Calculated properties

| compound | space group | functional | Re ε$_{r}$ at 633 nm wavelength | imaginary relative permittivity (2nk) at 633 nm |
|---|---|---|---|---|
| intermetallic VNi$_{5}$Zn$_{2}$ | No. 139 | r2SCAN meta-GGA | -8.5 | 40 |
| europium nickel silicide EuNi$_{2}$Si$_{2}$ | No. 139 | r2SCAN meta-GGA | -2.6 | 8.1 |